DFT results

At the r2SCAN+rVV10 level, lanthanum indium bismuth telluride (La₆InBi₂Te₃) in C2/m shows a D(EF) with spin-orbit interaction of 0.37 per eV per atom. According to r²SCAN, Mg₂Rh₅Si₂Sb in P4/mbm has a D(EF) with spin-orbit interaction of 0.26 per eV per atom. According to r²SCAN, La₂Pd₄Ge₃Sb in P4̄m2 has a D(EF) with spin-orbit interaction of 0.58 per eV per atom. At the r²SCAN level, intermetallic Pd₁₂Pt₅Au in C2/m shows a D(EF) with spin-orbit interaction of 1.63 per eV per atom. At the r²SCAN level, intermetallic ScMgTl₂ in P4/mmm shows a D(EF) with spin-orbit interaction of 0.35 per eV per atom. According to r²SCAN, Ni5SnSi in P4/mmm has a D(EF) with spin-orbit interaction of 0.18 per eV per atom. According to r²SCAN, intermetallic Ba₃Al₂Sn₂ in Immm has a D(EF) with spin-orbit interaction of 0.35 per eV per atom. At the r²SCAN level, intermetallic Ba₂Ir₂Al₃ in C2/m shows a D(EF) with spin-orbit interaction of 0.50 per eV per atom. According to r²SCAN, intermetallic Hf₅Fe₄Pd in P4/mmm has a D(EF) with spin-orbit interaction of 0.44 per eV per atom. At the r²SCAN level, intermetallic Hf₅Co₄Cu in P4/mmm shows a D(EF) with spin-orbit interaction of 0.43 per eV per atom and an atomisation energy per atom including spin-orbit effects of 5.61 eV atom⁻¹. At the r²SCAN level, La₂ScNiIr₂Sn₃ in Amm2 shows a D(EF) with spin-orbit interaction of 0.46 per eV per atom. According to r²SCAN, intermetallic LaIrPd in Imma has a D(EF) with spin-orbit interaction of 0.59 per eV per atom. At the r²SCAN level, intermetallic ScPt in Cmcm shows a D(EF) with spin-orbit interaction of 0.54 per eV per atom and an atomisation energy per atom including spin-orbit effects of 5.87 eV atom⁻¹. At the r2SCAN+rVV10 level, barium platinum silver nitride (Ba₂PtAgN) in P4/mmm shows a D(EF) with spin-orbit interaction of 0.38 per eV per atom. According to r²SCAN, Pd8SnBi2 in C2/m has a D(EF) with spin-orbit interaction of 0.40 per eV per atom. At the r²SCAN level, intermetallic Sr₃Al₂Sn₂ in Immm shows a D(EF) with spin-orbit interaction of 0.28 per eV per atom. According to r²SCAN, intermetallic Au₂CuAl in I4̄m2 has a D(EF) with spin-orbit interaction of 0.23 per eV per atom. According to r²SCAN, intermetallic NaPtIn₅ in P4/mmm has a D(EF) with spin-orbit interaction of 0.36 per eV per atom. According to r²SCAN, intermetallic MgHfPdAg in F4̄3m has a D(EF) with spin-orbit interaction of 0.56 per eV per atom. At the r²SCAN level, lanthanum yttrium tin carbide (LaY₂SnC) in P4/mmm shows a D(EF) with spin-orbit interaction of 0.47 per eV per atom. According to r2SCAN+U+rVV10, manganese iridium bromide (MnIrBr₆) in P3̄1m has a D(EF) with spin-orbit interaction of 0.31 per eV per atom. According to r²SCAN, intermetallic NiIr₂Zn₄ in I4/mmm has a D(EF) with spin-orbit interaction of 0.18 per eV per atom and an atomisation energy per atom including spin-orbit effects of 3.55 eV atom⁻¹. At the r²SCAN level, intermetallic Sr₂La₃Sn₄ in P2₁/c shows a D(EF) with spin-orbit interaction of 0.35 per eV per atom. According to r²SCAN, intermetallic HfPd₅ in Cmmm has a D(EF) with spin-orbit interaction of 0.30 per eV per atom. At the r²SCAN level, Fe4SnP12 in Im-3 shows a D(EF) with spin-orbit interaction of 0.18 per eV per atom. At the r²SCAN level, intermetallic Ta₄Pd in Fmmm shows a D(EF) with spin-orbit interaction of 0.97 per eV per atom. At the r²SCAN level, strontium iridium oxide (Sr₂IrO₃) in Immm shows a D(EF) with spin-orbit interaction of 0.31 per eV per atom. At the r²SCAN level, intermetallic Ba₂Zn₂Sn in Cmmm shows a D(EF) with spin-orbit interaction of 0.49 per eV per atom. At the r2SCAN+rVV10 level, Ag₃PuI₂Cl₆ in C2/m shows a D(EF) with spin-orbit interaction of 0.57 per eV per atom. At the r²SCAN level, intermetallic MgPtIn₂ in Cmcm shows a D(EF) with spin-orbit interaction of 0.34 per eV per atom. At the r2SCAN+rVV10 level, Sr₄BiAsN in Cmcm shows a D(EF) with spin-orbit interaction of 0.55 per eV per atom. At the r²SCAN level, thorium americium oxide (ThAm₂O₆) in P3̄m1 shows a D(EF) with spin-orbit interaction of 0.68 per eV per atom.